DFT results

r2SCAN meta-GGA predicts that a (10-10)-oriented BaMgNa₂O₈P₂ surface (P-3) (O-terminated, with NaPO beneath) has a Δz of surface O (positive away from the slab center) of -0.33 angstrom.
r2SCAN+rVV10 predicts that a (001)-oriented BaCaGeS₄ surface (P2₁/m) (Ba-terminated, with S beneath) has a Δz of surface Ba (positive away from the slab center) of -0.31 angstrom.
r2SCAN+U predicts that the (110) surface of spinel CoCr2O4 (Fd-3m) (ending in half a plane of O over half a plane of Cr, half a plane of O and CoCrO2) has a Δz of surface O (positive away from the slab center) of -0.05 angstrom.
r2SCAN+U gives the (001) surface of CaV3O8 (C2/m) (ending in half a plane of Ca over O) a Δz of surface Ca (positive away from the slab center) of -0.36 angstrom.
r2SCAN meta-GGA gives the (110) surface of Sr3Fe2O8 (C2/m) (ending in half a plane of Sr over Sr and O) a Δz of surface Sr (positive away from the slab center) of -0.53 angstrom.
r2SCAN+rVV10 predicts that the (110) facet of rubidium hexabromoantimonate(IV) (Rb₂SbBr₆) (Fm-3m) (terminated by a half layer of Br, with Rb₂SbBr₂ beneath) has a Δz of surface Br (positive away from the slab center) of -0.06 angstrom.
r2SCAN+U gives the (110) surface of NaCaMn2(HPO4)2(PO4) (C2/c) (ending in O over O and MnH2O) a Δz of surface O (positive away from the slab center) of -0.29 angstrom.
r2SCAN+rVV10 gives a (10-12)-oriented AuBaP surface (P6₃/mmc) (AuP-terminated, with 2 Ba beneath) a Δz of surface Au (positive away from the slab center) of -0.29 angstrom and a Δz of surface P (positive away from the slab center) of -0.19 angstrom.
r2SCAN meta-GGA gives a (21-30)-oriented B₈Nb₇Ru₆ surface (P6/m) (terminated by Nb (out of Nb₃B₂), with Ru, a half layer of Nb₄B₄, B, Ru, Ru, Nb₂B₂ (out of Nb₃B₂) and Ru beneath) a Δz of surface Nb (positive away from the slab center) of -0.30 angstrom.
r2SCAN meta-GGA gives a (10-10)-oriented Al₃Ni₂Y surface (P6/mmm) (terminated by a half layer of Al, with Ni beneath) a Δz of surface Al (positive away from the slab center) of -0.12 angstrom.
r2SCAN meta-GGA predicts that a (20-1)-oriented CsO₁₂P₃Th₂ surface (C2/c) (O-terminated, with O and O beneath) has a Δz of surface O (positive away from the slab center) of -0.08 angstrom.
r2SCAN+rVV10 gives a (011)-oriented Br₁₀Pr₆Ru surface (P-1) (Br-terminated, with Br (out of PrBr), Br, Pr, Pr (out of PrBr) and PrBr beneath) a Δz of surface Br (positive away from the slab center) of 0.06 angstrom.